According to MACE-MPA-0 (machine-learned potential), Ba4HfSnRu2O12 (R-3m) has a Hill shear modulus of 20.77 GPa, a Young's modulus (Voigt–Reuss–Hill average) of 58.22 GPa, a c11 of 175.3 GPa, a c12 of 65.32 GPa, a c13 of 58.16 GPa and a c33 of 172.6 GPa.
At the HSE06 level, a (101)-oriented tetragonal Au4PtSc5 surface (P4/mmm) (13.2 Å film) shows a DOS within ~0.2 eV of E_F of 0.462 states/eV per atom.